{"formula": "4-atom Co cluster on bare CoSi2(111), ending in a Si-Co-Si trilayer", "case": "lowest heaped or upright form", "xc": "r2SCAN+rVV10", "shortest Co-Co distance within the cluster [Å]": 2.26, "shortest distance to a surface Si atom [Å]": 2.24, "net Bader charge on the cluster [e]": 0.10, "net Hirshfeld spin moment on the cluster [μB]": 7.3, "adhesion energy against the free cluster frozen in this shape (positive if bound) [eV]": 9.10}